We ran DFT-r2SCAN on Zr3Ti3Sn2 (Pm) and found that its average distance from Ti to its 12 nearest neighbors is 3.060 Å and its average distance from Zr to its 12 nearest neighbors is 3.087 Å.
We ran DFT-PBEsol on CoAg₃Ti₃Al (C222, no. 21) and found that its average distance from Ti to its 12 nearest neighbors is 2.804 Å.
We ran DFT-PBEsol on CoAg₃Ti₂Al₂ (C222, no. 21) and found that its average distance from Ti to its 12 nearest neighbors is 2.811 Å.
When Ti₃NbAl₈ (Cm, no. 8) is calculated with DFT-r2SCAN, the average distance from Ti to its 12 nearest neighbors is 2.825 Å and the average distance from Nb to its 12 nearest neighbors is 2.834 Å.
When TiVPd₄ (C2/m, no. 12) is calculated with DFT-r2SCAN, the average distance from Ti to its 12 nearest neighbors is 2.739 Å.
We ran DFT-r2SCAN on Ti₂Pd₃Au₄ (C2/m, no. 12) and found that its average distance from Ti to its 12 nearest neighbors is 2.820 Å.